Calculated properties

We ran r2SCAN+rVV10 on the etch step SF6(g) → 3 F (each on 1 Al) + SF3 (near the surface, with no covalent bond to it), where the SF3 is held as a cation (SF6 breaking its S-F bond) on clean (0001) facet of α-Al₂O₃ (1.37 nm² cell) (remark: the saddle may be that of another motion) and found that its Bader charge on the reacting O atom in the transition state is -1.69 e, its Bader charge on the reacting Al atom in the transition state is 2.60 e, its Bader charge on the reacting S atom in the transition state is 3.32 e and its Bader charge on the reacting F atom in the transition state is -0.83 e.

We ran r2SCAN+rVV10 on the reaction O-SiH3* + Me2NNH2 → O-SiH2(NHNMe2)* + H2 (co-reactant's ligand exchange; following O-H* + SiH3(NiPr2) → O-SiH3* + HNiPr2; the grafted Si is bonded to one O of the surface) on α-cristobalite SiO2(101) with 4.9 single silanols per nm² (1.63 nm² cell) (remark: charges from the smooth valence density) and found that its net Bader charge of the reacting O at the TS is -1.47 e, its net Bader charge of the reacting Si at the TS is 2.85 e and its net Bader charge of the reacting N at the TS is -1.16 e.